{"formula": "Cd3 S1 Se1 Te1", "sg": "Pmm2", "case": "periodic 1/1 multilayer", "xc": "PBEsol", "reciprocal of the direction-averaged inverse hole effective mass [m0]": 0.143}
{"formula": "InS", "case": "sheet, two layers, turned 180°, S over a hollow", "xc": "r2SCAN", "E_vac − E_VBM [eV]": 6.3}
{"formula": "Ge1 Sc1 Si1 V1", "sg": "P2₁", "case": "periodic 2/2 multilayer", "xc": "PBE", "DOS within ~0.4 eV of EF [states/eV per atom]": 0.602}
{"formula": "C2 Nb1 Ta1", "sg": "P-3m1", "xc": "PBE", "DOS within ~0.4 eV of EF [states/eV per atom]": 0.427}
{"formula": "Al1 Ga2 In1 Sb4", "sg": "P-4m2", "case": "periodic 1/1 multilayer", "xc": "B3LYP", "calculated Eg [eV]": 0.0}
{"formula": "Bi2 S3", "case": "2D sheet", "xc": "LDA (VWN)", "calculated smallest direct gap [eV]": 1.413}
{"formula": "GaTe", "case": "sheet, two layers, parallel, Te over Te", "xc": "PBE0@PBE", "E_vac − E_CBM [eV]": 3.4}
{"formula": "AlInGaP2As", "sg": "Pmm2", "case": "2 + 2 superlattice", "xc": "MS2", "reciprocal of the direction-averaged inverse hole effective mass [m0]": 0.249}
{"formula": "Al1 Ga1 In2 Sb4", "sg": "Pm", "case": "periodic 2/2 multilayer", "xc": "PET-OMAD-S (machine-learned potential)", "E_form [eV atom⁻¹]": -0.1}
{"formula": "As1 Mo1 P2 Sb1 W1", "sg": "Pm", "case": "periodic 2/2 multilayer", "xc": "MACE-MPA-0 (machine-learned potential)", "volume [Å³ per atom]": 17}
{"formula": "Cl2 I2 K1 Li2 Na1", "sg": "R3m", "case": "periodic 2/2 multilayer", "xc": "PBE+D3", "volume [Å³ per atom]": 27}
{"formula": "GeSSe", "sg": "P3m1", "xc": "PET-MAD-S 1.6+D3(BJ) (machine-learned potential)", "E_form [eV atom⁻¹]": -0.3}
{"formula": "In4P2SbAs", "sg": "P-4m2", "case": "1 + 1 superlattice", "xc": "PBEsol+D3", "E_form [eV atom⁻¹]": -0.1}
{"formula": "NiV2", "sg": "Fm-3m", "xc": "LAK", "remark": "doubtful: it includes the strain energy of another functional's geometry", "E_form [eV atom⁻¹]": 0.6}
{"formula": "Li2BrCl", "sg": "R-3m", "case": "1 + 1 superlattice", "xc": "PET-MAD-S 1.6 (machine-learned potential)", "volume [Å³ per atom]": 19}
{"formula": "MgCdHg2Te4", "sg": "Pc", "case": "2 + 2 superlattice", "xc": "PBE", "reciprocal of the direction-averaged inverse hole effective mass [m0]": 0.097}